Relaxed structures from a DFT study of a free-standing (112) film of 8 cation layers cut from tetragonal (P42/nmc) Hf0.5Zr0.5O2; indexed on a 3.6 × 3.6 × 5.2 Å cell, Hf and Zr in alternate planes, at +3% biaxial strain, bare

They can include metastable forms, forms that only their symmetry keeps from distorting, and reference structures, such as a clean host or a free molecule. Many lattices were held, and may come from another functional. Learned potentials proposed many of the starting structures, and made any amorphous part.

A film (8 Hf, 32 O and 8 Zr atoms), relaxed in r2SCAN+rVV10:
48
Lattice="5.2143 0 0 0 7.4607 0 0 0 29" pbc="T T F"
O 2.339 0.942 7.006
O 2.919 4.641 7.02
Hf 2.792 2.764 7.719
Zr 2.478 6.505 7.685
O 4.566 2.248 8.233
O 0.686 6.007 8.193
O 1.854 3.057 9.456
O 3.395 6.798 9.465
Zr 5.21 5.921 10.048
Hf 0.062 2.188 10.071
O 0.907 0.371 10.331
O 4.374 4.086 10.325
O 3.584 1.712 11.204
O 1.695 5.464 11.194
Hf 2.599 7.42 11.436
Zr 2.679 3.709 11.452
O 0.976 2.655 11.977
O 4.279 6.364 11.996
O 1.704 0.008 13.251
O 3.551 3.731 13.287
Zr 0.045 2.66 13.793
Hf 0.015 6.399 13.794
O 4.328 0.867 14.041
O 0.954 4.62 14.041
O 1.721 2.289 14.96
O 3.561 5.996 14.959
Zr 2.651 0.494 15.207
Hf 2.621 4.218 15.206
O 4.31 3.147 15.749
O 0.942 6.886 15.714
O 3.579 0.502 17.024
O 1.671 4.252 17.004
Zr 0.069 6.91 17.549
Hf 5.203 3.198 17.565
O 0.972 1.445 17.797
O 4.299 5.155 17.806
O 3.511 2.786 18.67
O 1.763 6.533 18.675
Hf 2.663 0.97 18.93
Zr 2.598 4.697 18.951
O 4.456 0.1 19.546
O 0.784 3.822 19.535
O 1.953 0.91 20.768
O 3.288 4.614 20.806
Hf 0.179 0.395 21.282
Zr 5.08 4.116 21.314
O 4.941 2.219 21.994
O 0.307 5.979 21.981

A film (8 Hf, 32 O and 8 Zr atoms), relaxed in r2SCAN+rVV10:
48
Lattice="5.2143 0 0 0 7.4607 0 0 0 27.4" pbc="T T F"
O 3.005 5.789 6.99
O 1.749 2.202 7.541
O 4.335 2.68 7.603
O 0.547 6.606 7.606
Zr 2.212 0.157 7.667
Hf 2.858 3.983 7.75
O 1.351 4.297 9.145
O 3.542 0.02 9.168
Hf 0.278 2.52 9.166
Zr 5.137 6.179 9.414
O 1.151 0.656 9.549
O 3.932 4.428 9.487
O 4.224 2.036 10.767
O 1.254 6.059 11.002
Hf 2.748 0.649 11.054
Zr 2.54 4.475 11.13
O 1.553 2.661 11.2
O 3.882 6.328 11.377
O 1.376 0.524 12.63
O 3.835 3.956 12.633
Zr 0.056 2.441 12.741
Hf 0.147 6.366 12.877
O 3.99 0.812 13.003
O 1.285 4.604 13.041
O 1.381 2.347 14.398
O 3.894 6.015 14.361
Hf 2.753 4.255 14.524
Zr 2.663 0.72 14.66
O 3.982 2.635 14.772
O 1.23 6.662 14.769
O 1.273 4.291 16.025
O 4.161 0.498 16.201
Hf 0.141 2.509 16.347
Zr 5.146 6.143 16.271
O 3.86 4.56 16.4
O 1.619 1.123 16.633
O 3.758 2.502 17.853
O 1.325 6.192 17.913
Zr 2.529 4.441 17.988
Hf 2.886 0.639 18.234
O 0.936 3.138 18.234
O 3.959 6.322 18.256
Zr 4.819 3.001 19.734
Hf 0.251 6.636 19.651
O 1.728 0.479 19.798
O 3.155 4.013 19.796
O 4.357 0.956 19.861
O 0.399 4.83 20.41

A film (8 Hf, 32 O and 8 Zr atoms), relaxed in r2SCAN+rVV10:
48
Lattice="5.2143 0 0 0 7.4607 0 0 0 26.9" pbc="T T F"
O 1.689 2.193 6.982
O 3.474 5.882 6.984
O 4.259 2.66 7.066
O 0.908 6.48 7.071
Zr 2.378 0.307 7.29
Hf 2.841 3.999 7.323
O 1.31 4.153 8.644
O 3.893 0.44 8.657
Hf 0.195 2.403 8.651
Zr 5.01 6.136 8.675
O 3.9 4.299 9.035
O 1.329 0.62 9.059
O 4.376 2.128 10.418
O 0.842 5.827 10.433
Hf 2.813 0.817 10.628
Zr 2.425 4.535 10.647
O 1.669 2.621 10.801
O 3.579 6.371 10.762
O 1.364 0.351 12.09
O 3.898 4.163 12.099
Zr 0.032 2.572 12.291
Hf 5.166 6.235 12.292
O 3.968 0.834 12.52
O 1.27 4.554 12.54
O 1.466 2.333 13.877
O 3.727 6.035 13.851
Zr 2.49 0.486 14.003
Hf 2.645 4.297 14.136
O 4.108 2.874 14.241
O 1.09 6.445 14.178
O 3.983 0.535 15.537
O 1.132 4.221 15.659
Hf 0.142 2.421 15.771
Zr 5.102 6.206 15.835
O 1.401 0.835 15.905
O 3.667 4.755 16.08
O 1.507 6.238 17.334
Hf 2.759 0.709 17.447
O 3.998 2.395 17.402
O 1.34 2.602 17.736
Zr 2.421 4.371 17.737
O 4.271 6.782 17.756
Zr 5.058 2.845 19.198
Hf 0.48 6.723 19.178
O 2.11 0.326 19.25
O 3.531 4.09 19.325
O 0.905 4.723 19.384
O 4.87 1.031 19.918

A film (8 Hf, 32 O and 8 Zr atoms), relaxed in r2SCAN+rVV10:
48
Lattice="5.2143 0 0 0 7.4607 0 0 0 27" pbc="T T F"
O 0.843 1.924 7.02
O 4.352 5.715 7.023
O 3.507 2.602 7.306
O 1.731 6.305 7.325
Zr 2.362 0.796 7.407
Hf 2.865 4.52 7.459
O 3.999 0.417 8.71
O 1.212 4.103 8.663
Hf 5.088 2.364 8.776
Zr 0.121 6.109 8.755
O 1.358 0.747 9.181
O 3.87 4.453 9.176
O 3.522 2.255 10.461
O 1.695 5.989 10.459
Hf 2.888 0.315 10.662
O 0.789 2.728 10.706
Zr 2.325 4.053 10.691
O 4.394 6.421 10.734
O 1.537 0.437 12.218
O 3.619 4.135 12.297
Zr 4.953 2.613 12.408
Hf 0.261 6.323 12.415
O 4.054 0.735 12.579
O 1.139 4.469 12.599
O 1.057 2.241 13.97
O 4.182 5.93 13.976
Zr 2.538 0.796 14.115
Hf 2.66 4.545 14.219
O 1.526 6.416 14.325
O 3.707 2.739 14.43
O 4.028 0.508 15.616
O 1.076 4.224 15.691
Hf 0.062 2.421 15.857
Zr 5.186 6.189 15.885
O 1.42 0.89 16.011
O 3.649 4.797 16.16
O 1.564 6.226 17.423
Hf 2.791 0.638 17.526
O 3.874 2.418 17.494
O 1.197 2.64 17.788
Zr 2.392 4.32 17.806
O 4.337 6.769 17.803
O 2.124 0.347 19.333
Zr 4.999 2.86 19.287
Hf 0.499 6.729 19.26
O 3.469 4.1 19.421
O 0.863 4.723 19.47
O 4.862 1.023 19.98
